## 3C-SiC [F-43m], C on Si's site next to C on Si's site, 3C polytype, charge +1, spin 1/2, about Cs symmetry
PBEsol on HSE06 geometries results
net spin on all the C atoms: 0.92 electrons
net spin on all the Si atoms: 0.08 electrons

## interstitial O near the a-Al2O3/a-InGaZnO4 interface, 4.1 Å into the amorphous InGaZnO4 from interface 2, bonded to 1 Ga + 1 O + 1 Zn at charge 0, bonded to 1 Al + 2 In + 1 Zn at charge -2
HISS results
remark: one site in one model; a metastable level in HSE06; includes a wider rearrangement of the stack; not converged with the cell's size; its depth differs with its charge; the same calculation in HSE06 missed its lab check
transition level above valence band of amorphous InGaZnO4 (-1/-2): 1.44 eV

## clean Si0.75Ge0.25(001)(2×1), band of the antisymmetric Ge-H stretch of GeH3 bonded to Si (one mode per cell) at the reacting site after the step GeH4(g) → GeH3* + H* (at the two atoms of one dimer (bare Si and bare Si)), 2.4 nm² surface cell
rev-vdW-DF2 results
remark: not checked against measurements; the product may have lower forms
infrared intensity (per cell, field normal to the surface): 0.3 km/mol

## the aqueous conversion of [Sr(C2H7O7P2)(H2O)7]⁺ (capped square antiprismatic, singlet, ligand bound by 2 phosphoryl O, protonated at alcohol O and phosphoryl O ×3) to [Sr(C2H7O7P2)(H2O)4]⁺ (pentagonal bipyramidal, singlet, ligand bound by 1 alcohol OH and 2 phosphoryl O, protonated at coordinated alcohol O and phosphoryl O ×3), balanced by liquid water; ligand, in any protonation state: 1-hydroxyethane-1,1-diphosphonate
LC-ωPBE-D3(BJ)/SMD//B3LYP-D4 with no outer waters results
remark: not checked against measurements
standard Gibbs energy change at 25 °C: -28.6 kJ/mol

## HfZrO4 [Pc], N on O's site next to Si on Hf's site, polar orthorhombic phase, Hf and Zr in alternate (001) planes, charge +2, spin 1/2, on the O site with 2 Hf and 2 Zr at a mean 2.19 Å, about C1 symmetry, nucleus: O with 1 Hf at 2.07 Å and 2 Zr at 2.11 to 2.18 Å, 2.51 Å from the atom with the most spin
DD-PBE0 on HSE06 geometries results
isotropic ¹⁷O hyperfine coupling a: -25.4 MHz
axial ¹⁷O hyperfine coupling b (A∥ = a + 2b): -10.1 MHz
quadrupole coupling eQVzz/h of ¹⁷O: 1.06 MHz
net spin on the atom (in its Voronoi cell): 0.059 electrons

## V_N–H complex near the HfO2/GaN(0001) interface, 1.5 Å into the GaN from its (0001) gallium-face interface with HfO2 (interface 1)
r2SCAN results
remark: one site in one model; the passivant doesn't stay bonded at the defect; its depth differs with its charge; this method missed its lab check
O-H bond length (charge state +4): 1.029 Å
harmonic O-H stretch wavenumber (charge state +4): 2451 cm-1
harmonic O-D stretch wavenumber (charge state +4): 1784 cm-1
anharmonic O-D stretch wavenumber (charge state +4): 1382 cm-1

## Co [P63/mmc, No. 194], P trapped at a vacancy, FM state, P 12-fold coordinated to Co, vacancy formation energy included, P chemical potential from P2(g)
PBEsol on rescaled RPBE geometries results
remark: not checked against measurements
solution energy (without zero-point energy): -2.22 eV
solution energy (with zero-point energy from RPBE): -2.21 eV

## decomposition of SiBr2CH3* to CH3* + SiBr2* on the Si-terminated (10-11) facet of hexagonal-phase MoSi2
harmonic transition-state theory on optB88-vdW//rev-vdW-DF2 results
remark: the same calculation in rev-vdW-DF2 missed its lab check on barriers; only an estimate, as no saddle converged
log10 of the forward rate constant in s⁻¹ (200 °C): 4.9
log10 of the forward rate constant in s⁻¹ (300 °C): 6.2
log10 of the forward rate constant in s⁻¹ (400 °C): 7.1
log10 of the backward rate constant in s⁻¹ (300 °C, per site at unit coverages): 2.5

## Si [Fd-3m, No. 227], interstitial K at the Frank partial of vacancy type, Burgers vector 1/3⟨111⟩, line along ⟨110⟩, fault plane (111), core structure: 5/7 ring, with every atom fourfold, one defect per 15.4 Å of line
HSE06 on r2SCAN geometries results
remark: the same calculation in r2SCAN missed its lab check
binding energy to the dislocation (positive if they attract, Fermi level 0.17 eV above the valence band): 4.19 eV
binding energy to the dislocation (positive if they attract, Fermi level 0.92 eV above the valence band): 4.10 eV

## ordered Mg0.125Zn0.875Se [F-43m, No. 216], silver interstitial defect, atomically ordered alloy, growth limit most favourable to defect formation, silver chemical potential of 0 eV measured from the element
r2SCAN with HSE06 band edges results
remark: a lower state may be missing; not checked against measurements
formation energy with Fermi level at valence band top (charge +1): 0.24 eV
formation energy with Fermi level in mid gap: 1.48 eV

## amorphous In-Ga mixed oxide with a molar In-to-Ga ratio of 3:1, O atom (bonded to 3 In; 1.73 Å from the defect) at interstitial H (charge +1; as a hydroxyl; nearest metals Ga at 2.4 Å, In at 2.6 Å, In at 2.7 Å, In at 2.9 Å and In at 3.1 Å)
LAK on r2SCAN geometries results
remark: such values missed their lab check; a learned potential made the glass
quadrupole coupling C_Q of ¹⁷O: 3.60 MHz

## OH-terminated amorphous SiO2 (4.1 OH nm⁻²), reaction O-H* + O-InCl2* → (O)2InCl* + HCl (later ligand exchange; following O-H* + InCl3 → O-InCl2* + HCl; the grafted In is bonded to one O and one OH of the surface), cell area 1.45 nm²
r2SCAN+rVV10 results
remark: one patch of a glass that a learned potential made; the saddle may be that of another motion
H-Cl distance at the transition state (a bond that the reaction forms): 1.29 Å
In-O distance at the transition state (a bond that the reaction forms): 2.08 Å
O-H distance at the transition state (a bond that the reaction breaks): 2.75 Å
In-Cl distance at the transition state (a bond that the reaction breaks): 2.86 Å

## (001)-oriented polar orthorhombic Hf0.5Zr0.5O2 (space group Pca2_1) between short-circuited oxygen-terminated RuO2(100) electrodes, 8 cation planes thick, ordered alloy, rutile RuO2 strained to fit the film, abrupt single-domain model, polarization counted from cubic fluorite, with 1/2 O added and 1/2 H added for each outermost cation at its top interface, polarized toward the top interface
RPBE on r2SCAN+rVV10 geometries results
remark: not checked against measurements; sensitive to spin
out-of-plane electric field in the film (negative if it opposes the polarization): 0.9 MV/cm

## AlN, lithium atom occupying an aluminum lattice site, charge +1, spin 3/2, about C3v symmetry, nucleus: Al with 4 N at 1.87 to 1.92 Å, 1.92 Å from the atom with the most spin, mean of 3 alike
PBEsol on HSE06 geometries results
quadrupole coupling eQVzz/h of ²⁷Al: 5.37 MHz
net spin on the atom (in its Voronoi cell): 0.003 electrons

## the reaction SiH3Cl* → SiH3* + Cl* on Si-terminated TaSi2(10-12) precovered with 7.9 CH3 per nm², 1.53 nm² cell
optB88-vdW//rev-vdW-DF2 results
remark: not checked against measurements; the surface itself rearranges; an adsorbed state may be short-lived; it may split as it lands; the layer has a lower arrangement that the search missed
reaction energy (each species adsorbed separately): -0.88 eV

## amorphous Ga-Zn mixed oxide with a molar Ga-to-Zn ratio of 1:5, Zn atom (with a share of the trapped electrons; neighbours O at 2.01, 2.04 and 2.05 Å; nearest metal Ga at 2.46 Å; 1.75 Å from the defect) at an O vacancy holding one H (charge -1; as H on metal; the missing O was bonded to 1 Ga and 3 Zn; nearest metals Ga at 1.6 Å, Zn at 1.7 Å, Zn at 2.1 Å, Zn at 2.2 Å and Zn at 3.0 Å)
r2SCAN results
remark: such values missed their lab check; a learned potential made the glass; it may ionize in a larger cell; metals trap two of the electrons, and in HSE06 such forms are almost never as stable as charge +1
quadrupole coupling C_Q of ⁶⁷Zn: -16.8 MHz
field-gradient asymmetry η: 0.79